First-principles data

Formula  Space group  System  Functional  Remark  Substitution energy E_sub [eV]
trigonal TiSn₃S₂Se₆  P3m1, trigonal  aluminum incorporated on the titanium sublattice, 1-in-4 replacement  MACE-MPA-0+D3(BJ) (machine-learned potential)  -  1.4
MoCo3Si5  I-4m2  Ir substituting for Co (next to 8 Si), 1 in 12  DFT-PBEsol  -  0.1
orthorhombic Nb₅Si₃  Fmmm, orthorhombic  zinc incorporated on the niobium sublattice (site 3 of 3), 1-in-20 replacement  DFT-PBEsol  doubtful  2.0
hexagonal Cs₃PoSe  P-6, hexagonal  arsenic incorporated on the polonium sublattice (site 2 of 2), 1-in-6 replacement  DFT (LDA)  doubtful: it includes the strain energy of another functional's geometry  2.5